{"formula": "MoO2Br on the (111) surface of molybdenum", "xc": "rev-vdW-DF2", "shortest bond from adsorbate Mo to surface Mo [Å]": 2.49, "shortest bond from adsorbate Br to surface Mo [Å]": 2.53, "shortest bond from adsorbate O to surface Mo [Å]": 2.02, "Mo-Br bond length within the adsorbate [Å]": 2.75, "Mo-O bond length within the adsorbate [Å]": 2.00}
{"formula": "Mo(HBr)(NH2) adsorbed on the Mo/N-terminated (001) surface of β-Mo2N", "xc": "rev-vdW-DF2", "shortest bond from adsorbate Mo to surface Mo [Å]": 2.27, "shortest bond from adsorbate N to surface Mo [Å]": 2.15, "Mo-Br bond length within the adsorbate [Å]": 2.60, "Br-H bond length within the adsorbate [Å]": 1.53, "Mo-N bond length within the adsorbate [Å]": 2.09, "N-H bond length within the adsorbate [Å]": 1.03}